First-principles data

Co2Gd2La (R-3, #148) by PBE+U => largest atomic spin magnetic moment 7.030 μB
WSTe (R3m), +0.5% biaxial strain in the (0001) plane by optB88-vdW => strain energy Es 0.713 meV per atom, mean in-plane stress σ∥ (positive = tensile) 1.018 GPa